With TASK, we obtain for an O vacancy with added 2 H near the interface of amorphous SiO2 on amorphous InGaZnO4 (model 2) (depth in a-SiO2 = 5.7 Å, relative to interface 1) (remark: one site in one model; one charge is only metastable; the passivant doesn't stay bonded at the defect; the same calculation in HSE06 missed its lab check) a thermodynamic charge-state transition energy (+2/0) measured from the valence band top of amorphous InGaZnO4 of -0.01 eV.

With HSE06, we obtain for Sn_Ga-H complex near the a-HfO2/a-InGaZnO4 interface (depth in a-InGaZnO4 = 6.2 Å, relative to interface 1) (remark: one site in one model; a metastable level; the glass itself may hold the carrier; this method missed its lab check) a thermodynamic charge-state transition energy (+1/0) measured from the valence band top of amorphous InGaZnO4 of 2.33 eV.